Calculated properties

Task: estimate the harmonic transition-state theory on optB88-vdW//rev-vdW-DF2 result for the dissociation step *CH₃N(C)CH₃ → *N(CH₃)₂ + *C on the (110) facet of RhAl terminated by both Al and Rh (remark: the same calculation in rev-vdW-DF2 missed its lab check on barriers).
Answer: log10 of the forward rate constant in s⁻¹ (200 °C) -4.8, log10 of the forward rate constant in s⁻¹ (300 °C) -1.7, log10 of the forward rate constant in s⁻¹ (400 °C) 0.5 and log10 of the backward rate constant in s⁻¹ (300 °C, per site at unit coverages) 10.2

Task: estimate the r2SCAN result for Mo on Au's site at the coherent twin boundary on (111) in Au (Fm-3m) (remark: this method missed its lab check).
Answer: change in the fault energy per 1% of sites (estimated for a dilute random solution) 2.2 mJ/m²

Task: estimate the LC-ωPBE-D3(BJ)/SMD//B3LYP-D4 with no outer waters result for [TiO(H₂O)₅]^2+ + C₆H₆O₂ <=> [Ti(C₆H₅O₂)(OH)(H₂O)₄]^2+ + H₂O (aqueous) (ligand, in any protonation state: catecholate) (remark: not checked against measurements, and ωB97M-V/SMD's mean absolute error on binding constants is 8.1 log units).
Answer: log10 of the equilibrium constant at 25 °C -4.1

Q: What does PBEsol on r²SCAN geometries give for slip by 1/6[11-2] on (111) in ZnTe (F-43m) (glide set, electron-doped to 10×10²⁰ e⁻/cm³) (remark: not checked against measurements)?
A: The unstable stacking fault energy (relaxed only along the normal) is 646 mJ/m² and the fault energy after the whole slip (relaxed only along the normal) is 24.8 mJ/m².

Task: estimate the RPBE//rev-vdW-DF2 result for the reaction Al(CH3)3Cl* + MoOCl3* → Al(CH3)2Cl* + MoO(CH3)Cl3* on Mo(321) (remark: this method puts whole depositions too far uphill).
Answer: reaction energy (each species adsorbed separately) -0.25 eV

Q: What does ωB97M-V//ωB97X-D3(BJ) give for gaseous GeHF2 (name: difluorogermyl radical)?
A: The Ge 4p share of the orbital emptied by vertical ionization is 41 %, the Ge 4s share of the orbital emptied by vertical ionization is 23 %, the F 2p share of the orbital emptied by vertical ionization is 18 %, the H 1s share of the orbital emptied by vertical ionization is 14 %, the share of the orbital emptied by vertical ionization that lies outside the free atoms' occupied shells is 5 % and the root-mean-square radius of the orbital emptied by vertical ionization is 1.6 Å.

Task: estimate the harmonic transition-state theory on r²SCAN+rVV10//rev-vdW-DF2 result for *CH₃N(CH)CH₂ → *CH₃N(CH)CH + *H over Ni(111) (remark: the same calculation in rev-vdW-DF2 missed its lab check on barriers).
Answer: log10 of the forward rate constant in s⁻¹ (200 °C) 9.7, log10 of the forward rate constant in s⁻¹ (300 °C) 10.5, log10 of the forward rate constant in s⁻¹ (400 °C) 11.0 and log10 of the backward rate constant in s⁻¹ (300 °C, per site at unit coverages) 8.1

Task: estimate the B2GP-PLYP-D3(BJ)//ωB97X-D3(BJ) result for the gas-phase dissociative electron attachment e⁻ + Mo(MeCp)(CO)(NO) → Mo(MeCp)(CO)⁻ + NO (remark: not checked against measurements; a ground state's spin is unsure; spin-contaminated; an electronic state is unsure).
Answer: thermochemical threshold energy at 0 K 3.28 eV

Task: estimate the r2SCAN result for one H substituting for O in amorphous In-Ga-Zn oxide (In:Ga:Zn = 2:1:1) (charge +1, with H bonded to Ga at 1.64 Å, In at 2.08 Å, Zn at 2.25 Å, and 2.58 Å from the nearest O) (remark: a learned potential made the glass; this method's wavenumbers just missed their lab check).
Answer: highest harmonic wavenumber of H 1660 cm-1 and Bader charge of H -0.47 e

Task: estimate the RPBE on r²SCAN+rVV10 geometries result for one Zn atom on a perfect, vacancy-free 1T-SnS₂ ML sheet (freestanding) (remark: the same calculation in r2SCAN+rVV10 missed its lab check; may not be converged).
Answer: energy relative to the free atom (at the transition state for passing through) 2.90 eV

Q: What does r²SCAN+rVV10 give for a C atom (in C2H6Al; bonded to 3 H and Al; one of 2 alike) of reacted AlMe3 (split into C2H6Al (on O) and CH3 (on Ga)) on amorphous InGaZnO4 with 6.9 OH per nm² (coverage 0.86 per nm²) (remark: one small patch, and a learned potential made the glass; the surface is metastable, as it has a lower form; other products may be lower)?
A: The shortest bond length C-H is 1.09 Å, the longest bond length C-H is 1.10 Å, the bond length C-Al is 1.97 Å and the height above the adsorbate-free surface's top heavy atom is 1.3 Å.

Q: What does r²SCAN+rVV10//rev-vdW-DF2 give for Ti(CH3)2 adsorbed on N/Ti-terminated TiN(100) (remark: the same calculation in rev-vdW-DF2 missed its lab check)?
A: The formation energy (against Ti(s), CH4(g) and H2(g)) is 0.87 eV.